SiH$_{4}$ on Cl/Mo(110) at an Cl precoverage of 5.3 atoms/nm², in-plane cell area 1.12 nm² by RPBE//rev-vdW-DF2 (remark: the same calculation in rev-vdW-DF2 missed its lab check on clean surfaces; the layer rearranges into a higher form than its reference, and a lower one may exist; it may split as it lands; an adsorbed state may be short-lived) -> coverage-induced change in adsorption energy from the clean surface (positive if weaker) 1.00 eV